{"compound": "amorphous Y39Hf38La23 oxynitride with 45% N", "method": "r²SCAN+rVV10", "remark": "a learned potential made the glass", "constant-volume specific heat (harmonic approximation, 100 K) [J/g·K]": 0.144, "constant-volume specific heat (harmonic approximation, 150 K) [J/g·K]": 0.206, "constant-volume specific heat (harmonic approximation, 200 K) [J/g·K]": 0.251, "constant-volume specific heat (harmonic approximation, 250 K) [J/g·K]": 0.283, "constant-volume specific heat (harmonic approximation, 300 K) [J/g·K]": 0.306, "constant-volume specific heat (harmonic approximation, 400 K) [J/g·K]": 0.334}
{"compound": "amorphous Ga9Se82S9 (at.%)", "method": "r²SCAN+rVV10", "remark": "a learned potential made the glass; its conductivities tend to be high", "κ_min (Cahill-Pohl, 300 K) [W/(m·K)]": 0.26, "Cahill minimum lattice thermal conductivity κ_min at high temperature [W/(m·K)]": 0.26, "longitudinal sound velocity [km/s]": 2.15, "transverse sound speed cT [km/s]": 1.16}